DFT results

With r²SCAN, we obtain for Ni4PtCo4 (I4/mmm, No. 139) (+2.4% uniaxial strain along [100], other dimensions held) a theoretical band-gap energy of 0.00 eV.

With HSE06@PBE, we obtain for Gd2S3-type Y2O3 (Pnma) a theoretical band-gap energy of 4.51 eV. As measured, Y2O3 (Ia-3) has a band gap of 5.5 eV.

With LDA, we obtain for Pd3Zn (P63/mmc, No. 194) a theoretical band-gap energy of 0.00 eV.

Calculations on Zn6HgTe7 (I-4m2, No. 119) with HSE06 yield a theoretical band-gap energy of 1.70 eV.

Calculations on Sn2HfGeO6 (R3) with HSE06 yield a theoretical band-gap energy of 2.87 eV.

Calculations on PbSr4S5 (I4/m, No. 87) with TPSS yield a theoretical band-gap energy of 2.42 eV.

With r2SCAN0, we obtain for SiO2 (Ama2) (at 16 GPa) a theoretical band-gap energy of 9.51 eV. As measured, SiO2 (phase not stated) at ambient pressure has a band gap of 9.0 eV (indirect).

Calculations on NiPdRu2SiGe3 (Pm, No. 6) with r²SCAN yield a theoretical band-gap energy of 0.00 eV.

Calculations on SnCs2BrCl3I2 (Aem2, No. 39) with evGW0@r2SCAN yield a theoretical band-gap energy of 3.74 eV.

With PBE0, we obtain for ordered Y2Hf0.5Ti1.5O7 (R-3m, No. 166) a theoretical band-gap energy of 5.33 eV.

Calculations on Pb5SrTe6 (C2/m, No. 12) (on the lattice of SrCa5Te6) with HSE06 yield a theoretical band-gap energy of 1.47 eV.

With PBEsol+DMFT, we obtain for NiPt2Fe (P4/mmm, No. 123) (-1.5% biaxial strain in the (001) plane) a theoretical band-gap energy of 0.00 eV.